Computed values

PtLi<sub>2</sub>Si<sub>3</sub> [R-3m]
functional: r2SCAN
computed band gap: 0.0 eV

KTlBr2 [R-3m]
functional: HSE06
computed band gap: 4.1 eV

InCu<sub>2</sub>Ce<sub>2</sub> [P4/mbm]
functional: r2SCAN
computed band gap: 0.0 eV

YBiO2S [P3m1]
functional: HSE06+D3
computed band gap: 3.3 eV

LuSnSbO6 [P21/c]
functional: r2SCAN
computed band gap: 2.0 eV

lutetium oxide chloride [R-3m]
functional: HSE06
computed band gap: 6.1 eV

NaBa2MoO6 [R3m]
functional: r²SCAN+U
computed band gap: 0.0 eV

Y(TeO3)F [P21/m]
functional: HSE06
computed band gap: 4.4 eV

OsReBaP<sub>2</sub> [P4/nmm]
functional: PBE
computed band gap: 0.0 eV

AlInS<sub>3</sub> [Cc]
functional: DD-r²SCANH with spin-orbit coupling
computed band gap: 4.0 eV

ZrHfSb [I4/mmm]
functional: r2SCAN
computed band gap: 0.0 eV

Be<sub>2</sub>ZnO<sub>3</sub> [Imm2]
functional: GW (G0W0 from r²SCAN)
computed band gap: 6.2 eV

SnInNaO<sub>4</sub> [Pnma]
functional: HSE06
computed band gap: 2.8 eV

CuY<sub>2</sub>O<sub>2</sub>Br<sub>3</sub> [P2<sub>1</sub>/m]
functional: r²SCAN+rVV10
computed band gap: 1.8 eV

Pd4Pb4GeAs [Cm]
functional: r²SCAN+rVV10
computed band gap: 0.0 eV

ThTeO<sub>4</sub> [P2<sub>1</sub>/c]
functional: HSE06
computed band gap: 4.8 eV

zirconium nitride fluoride [R-3m]
functional: HSE06
computed band gap: 3.2 eV

Na<sub>2</sub>GeS<sub>3</sub> [Cmc2<sub>1</sub>]
functional: HSE06
computed band gap: 3.6 eV

Al<sub>4</sub>GeAs<sub>2</sub>I<sub>2</sub> [I-4m2]
functional: r²SCAN+rVV10
computed band gap: 0.8 eV

CuAcO2 [Pnma, No. 62]
functional: HSE06
computed band gap: 3.9 eV

α-tungstic oxide [P4/ncc]
functional: r2SCAN
computed band gap: 1.5 eV
observed: WO3 (phase not stated): band gap = 2.8 eV (orthorhombic)

TlAsSe2 [P1, No. 1]
functional: r2SCAN
computed band gap: 1.1 eV

PbCdTeO6 [P312]
functional: an optimally tuned hybrid with spin-orbit coupling
computed band gap: 2.6 eV

Cu5Hg2Ga5Cl24 [P2]
functional: HSE06
computed band gap: 1.8 eV